When HoH2O2Cl in No. 11 is calculated with PBEsol+U, the net magnetic moment is 0.67 μB per atom.
We ran PBEsol on the (10-11) surface of BaFe2H6 in P6/mmm (12.3 Å film) and found that its net magnetic moment is 0.54 μB per atom.
When the (1 0 0) facet of CoPd3Ni4 in No. 139 (9.2 Å thick film) is calculated with HSE06 (remark: doubtful: the cells may be in different spin or electronic states, so their differences needn't come from the stated change), the net magnetic moment is 0.86 μB per atom.
We ran r2SCAN+rVV10 on the (110) surface of MnCo4 in I4/m (3.9 Å film) and found that its net magnetic moment is 2.30 μB per atom.
We ran HSE06 on MnCoAl in No. 129 (remark: doubtful: the cell isn't fully relaxed) and found that its net magnetic moment is 1.72 μB per atom.
When the (100) surface of Tl2MnSnTe4 in I-42m (8.4 Å film) is calculated with r²SCAN (remark: not the ground state), the net magnetic moment is 0.62 μB per atom.
When the (1 0 0) facet of CrIr2Rh in No. 139 (5.7 Å thick film) is calculated with PBEsol, the net magnetic moment is 0.43 μB per atom.
We ran HSE06 on the (0001) facet of hexagonal TbH3O3 (8.8 Å thick film) and found that its net magnetic moment is 0.86 μB per atom.